compound & space group & functional & volume per atom [A^3/atom] \\
\hline
SrCo$_2$Ge$_2$ & I4/mmm & PBEsol & 16.9 \\
Mo2InC & R3m & r²SCAN+SOC & 14.5 \\
Sr$_5$ZnO$_6$ & C2/m & r²SCAN & 16.1 \\
Sc2AuAl & P4/mmm & AM05 & 19.1 \\